Calculated properties

Task: estimate the DFT (r2SCAN) result for Cd diffusing by the vacancy mechanism in hexagonal titanium boride TiB2 (P6/mmm) (Ti-site substitutional–vacancy pair, vacancy also on the Ti site) (remark: this method missed its lab check; may not be converged with the cell's size).
Answer: diffusion activation energy at constant vacancy concentration 5.38 eV

Task: estimate the PBEsol on r²SCAN geometries result for Os diffusing by the vacancy mechanism in hexagonal niobium silicide NbSi2 (P6222) (Nb-site substitutional–vacancy pair, vacancy also on the Nb site) (remark: the same calculation in r2SCAN missed its lab check; an upper bound).
Answer: diffusion activation energy at constant vacancy concentration 4.83 eV

Q: What does PBEsol on r²SCAN geometries give for Bi diffusing by the vacancy mechanism in cubic RhAl intermetallic (Pm-3m) (Al-site substitutional–vacancy pair, vacancy also on the Al site) (remark: the same calculation in r2SCAN missed its lab check; an upper bound)?
A: The diffusion activation energy at constant vacancy concentration is 1.41 eV.

Task: estimate the DFT (r2SCAN) result for Ag migration by the vacancy mechanism in NbAl3 (I4/mmm) (on Al's site, paired with a vacancy of Al) (remark: this method missed its lab check).
Answer: diffusion activation energy at constant vacancy concentration 1.67 eV

Q: What does PBEsol on r²SCAN geometries give for Rh diffusing by the vacancy mechanism in cubic titanium carbide TiC (Fm-3m) (C-site substitutional–vacancy pair, vacancy also on the C site) (remark: the same calculation in r2SCAN missed its lab check)?
A: The diffusion activation energy at constant vacancy concentration is 2.03 eV.

Q: What does PBEsol on r²SCAN geometries give for Pt migration by the vacancy mechanism in CuAl2 (I4/mcm) (starting from Pt on Al's site and a vacancy of Al, whose lowest pair has Pt moved to Cu's site) (remark: the same calculation in r2SCAN missed its lab check)?
A: The diffusion activation energy at constant vacancy concentration is 0.61 eV.

Task: estimate the PBEsol on r²SCAN geometries result for Zn diffusing by the vacancy mechanism in hexagonal molybdenum carbide MoC (P-6m2) (C-site substitutional–vacancy pair, vacancy also on the C site) (remark: the same calculation in r2SCAN missed its lab check).
Answer: diffusion activation energy at constant vacancy concentration 1.65 eV

Q: What does RPBE on r²SCAN geometries give for W diffusing by the vacancy mechanism in hexagonal vanadium aluminum carbide V2AlC (P63/mmc) (Al-site substitutional–vacancy pair, vacancy also on the Al site) (remark: the same calculation in r2SCAN missed its lab check)?
A: The diffusion activation energy at constant vacancy concentration is 1.36 eV.